Simulation summary

Formula, Symmetry, System, Theory, Remark, Result
Ti4RuCo4Ni, P4/mmm, +1.5% biaxial strain in the (001) plane, PET-OMat-S (machine-learned potential), -, strain energy per atom 6.042 meV per atom; average in-plane stress (tensile positive) 4.915 GPa
B₅P₂Bi₂Sb, No. 160, biaxially strained by -3.6% in the (112̄0) plane, r2SCAN meta-GGA, -, strain energy per atom 38.34 meV per atom; average in-plane stress (tensile positive) -10.79 GPa
Ti2P2O9, P21/c, +0.8% uniaxial strain along [010], MACE-MPA-0 (machine-learned potential), -, strain energy per atom 0.219 meV per atom; applied uniaxial stress (σ > 0 for tension) 0.533 GPa
rhombohedral LaAlO₃, No. 167, sheared by +1.2% between the [11̄00] and [112̄0] axes, GGA-PBEsol, -, strain energy per atom 0.332 meV per atom; τ_shear 1.046 GPa
tetragonal TiRh, -, under uniaxial strain of -1.5% in the [001] direction, PET-MAD-S 1.6 (machine-learned potential), -, strain energy per atom 0.591 meV per atom; applied uniaxial stress (σ > 0 for tension) -0.805 GPa
PtPd7, Cmmm, -1.5% uniaxial strain along [001], EAM (force field), -, strain energy per atom 0.998 meV per atom; applied uniaxial stress (σ > 0 for tension) -1.439 GPa
MoCr₄Al, No. 216, under uniaxial strain of +1.5% in the [110] direction, PET-OMAD-S (machine-learned potential), -, strain energy per atom 1.884 meV per atom; applied uniaxial stress (σ > 0 for tension) 3.294 GPa
FeCoNi₂, No. 139, biaxially strained by -1.2% in the (001) plane, EAM (force field), -, strain energy per atom 1.403 meV per atom; average in-plane stress (tensile positive) -1.829 GPa
Al₅P₄Sb, No. 160, under uniaxial strain of +0.75% in the [0001] direction, r2SCAN meta-GGA, -, strain energy per atom 0.585 meV per atom; applied uniaxial stress (σ > 0 for tension) 1.112 GPa
Cu₄Cd₂Ge₂SeSTe₆, No. 8, "(001) plane strained biaxially by +3%, remaining dimensions unchanged", PET-MAD-S 1.6+D3(BJ) (machine-learned potential), -, strain energy per atom 17.57 meV per atom; average in-plane stress (tensile positive) 3.346 GPa
InGaAs₂, No. 156, biaxially strained by +0.8% in the (101̄0) plane, PET-MAD-S 1.6 (machine-learned potential), -, strain energy per atom 1.364 meV per atom; average in-plane stress (tensile positive) 0.996 GPa
VAu2, Cmcm, -3% uniaxial strain along [100], PET-OMat-S (machine-learned potential), doubtful, strain energy per atom 8.155 meV per atom; applied uniaxial stress (σ > 0 for tension) -5.598 GPa